Calculated properties

We ran r2SCAN ΔSCF on r2SCAN+rVV10 geometries on a Br atom (bonded to Ti, and to 2 Cu of the surface; one of 2 alike) of intact adsorbed TiBr4 on clean (111) surface of copper (adsorption density 1.14 nm⁻²) (remark: not checked against measurements) and found that its core-level Br 3d5/2 binding-energy shift (relative to Br bonded to Ti in gaseous TiBr4, after adding the adsorbate-free surface's work function) is -2.15 eV, its initial-state part of the Br 3d5/2 shift (relative to Br bonded to Ti in gaseous TiBr4, after adding the adsorbate-free surface's work function) is 0.23 eV and its final-state (screening) part of the Br 3d5/2 shift (relative to Br bonded to Ti in gaseous TiBr4, after adding the adsorbate-free surface's work function) is -2.38 eV.

When a Br atom (bonded to Ti; accepting an H bond from O; one of 2 alike) of intact adsorbed TiBr4 on a-Al₂O₃ (7.2 OH/nm²) (adsorption density 0.90 nm⁻²) is calculated with PBEsol ΔSCF on r2SCAN+rVV10 geometries (remark: not checked against measurements; one small patch, and a learned potential made the glass; the surface is metastable, as it has a lower form; partly dissociated, with a bond stretched by over 18%; a bond of the surface opens), the core-level Br 3d5/2 binding-energy shift (relative to Br bonded to Ti in gaseous TiBr4) is -2.45 eV.

We ran r2SCAN ΔSCF on r2SCAN+rVV10 geometries on a Br atom (bonded to Si of the surface; accepting an H bond from N) of reacted HfBr4 (split into Br3Hf (on N) and Br (on Si)) on amorphous Si₃N₄ with areal densities of 4.3 × 10¹⁴ NH₂/cm² and 4.3 × 10¹⁴ NH/cm² (adsorption density 0.86 nm⁻²) (remark: not checked against measurements; one small patch, and a learned potential made the glass; the surface is metastable, as it has a lower form; other products may be lower) and found that its core-level Br 3d5/2 binding-energy shift (relative to Br bonded to Hf in gaseous HfBr4) is -2.79 eV, its initial-state part of the Br 3d5/2 shift (relative to Br bonded to Hf in gaseous HfBr4) is -1.89 eV and its final-state (screening) part of the Br 3d5/2 shift (relative to Br bonded to Hf in gaseous HfBr4) is -0.90 eV.

When a Br atom (bonded to Hf, and to Ru of the surface) of intact adsorbed HfBr4 on Ru(0001), with a quarter layer of O in hcp hollows (2×2) (coverage 0.99 per nm²) is calculated with RPBE ΔSCF on r2SCAN+rVV10 geometries (remark: not checked against measurements; partly dissociated, with a bond stretched by over 18%; a bond of the surface opens), the core-level Br 3d5/2 binding-energy shift (relative to Br bonded to Hf in gaseous HfBr4, after adding the adsorbate-free surface's work function) is -1.98 eV.

We ran r2SCAN ΔSCF on r2SCAN+rVV10 geometries on a Br atom (bonded to Hf of the surface; accepting an H bond from O) of reacted HBr (split into Br (on Hf) and H (on O)) on bare m-HfO₂(001) surface (adsorption density 0.95 nm⁻²) (remark: not checked against measurements; the surface is metastable, as it has a lower form; other products may be lower) and found that its core-level Br 3d5/2 binding-energy shift (relative to Br bonded to H in gaseous HBr) is -2.65 eV, its initial-state part of the Br 3d5/2 shift (relative to Br bonded to H in gaseous HBr) is -0.37 eV and its final-state (screening) part of the Br 3d5/2 shift (relative to Br bonded to H in gaseous HBr) is -2.28 eV.

We ran r2SCAN ΔSCF on r2SCAN+rVV10 geometries on a Br atom (bonded to Br, and to Ir of the surface) of intact adsorbed Br2 on Ir(111) surface with a 1/4 ML (2×2) oxygen overlayer in fcc hollow sites (adsorption density 0.98 nm⁻²) (remark: not checked against measurements; at best metastable, as a reacted form is lower) and found that its core-level Br 3d5/2 binding-energy shift (relative to Br bonded to Br in gaseous Br2, after adding the adsorbate-free surface's work function) is -2.99 eV, its initial-state part of the Br 3d5/2 shift (relative to Br bonded to Br in gaseous Br2, after adding the adsorbate-free surface's work function) is 0.90 eV and its final-state (screening) part of the Br 3d5/2 shift (relative to Br bonded to Br in gaseous Br2, after adding the adsorbate-free surface's work function) is -3.89 eV.

We ran RPBE ΔSCF on r2SCAN+rVV10 geometries on a Br atom (bonded to 3 W of the surface) of reacted HBr (split into Br (on W) and H (on W)) on clean (110) surface of tungsten (adsorption density 0.88 nm⁻²) (remark: not checked against measurements; other products may be lower) and found that its core-level Br 3d5/2 binding-energy shift (relative to Br bonded to H in gaseous HBr, after adding the adsorbate-free surface's work function) is -2.74 eV.

When a Br atom (no bond to the surface; accepting 2 H bonds from N) of reacted HBr (split into Br (with no bond to the surface) and H (on N)) on Si(100)-(2×1):H,NH₂ with one of each on every dimer and all NH₂ along the same edge of the row (adsorption density 0.85 nm⁻²) is calculated with r2SCAN ΔSCF on r2SCAN+rVV10 geometries (remark: not checked against measurements; other products may be lower), the core-level Br 3d5/2 binding-energy shift (relative to Br bonded to H in gaseous HBr) is -5.91 eV, the initial-state part of the Br 3d5/2 shift (relative to Br bonded to H in gaseous HBr) is -3.15 eV and the final-state (screening) part of the Br 3d5/2 shift (relative to Br bonded to H in gaseous HBr) is -2.76 eV.